DFT results

When zinc blende Al0.75Sc0.25N with P on 8.33% of the anion sites (zero external stress, random alloy modelled by one Al36Sc12P4N44 SQS) is calculated with r2SCAN+rVV10 (remark: not checked against measurements), the cell parameter a is 4.572 angstrom.
When a system of two uncharged Ta atoms in free space (lowest-energy state found, zero impact parameter, as a function of c.m. collision energy) is calculated with scalar-relativistic Hartree-Fock (remark: not checked against measurements; lacks spin-orbit coupling, which matters here), the minimum approach distance at an energy of 3 eV is 1.910 angstrom, the minimum approach distance at an energy of 10 eV is 1.666 angstrom, the minimum approach distance at an energy of 30 eV is 1.445 angstrom and the minimum approach distance at an energy of 100 eV is 1.194 angstrom.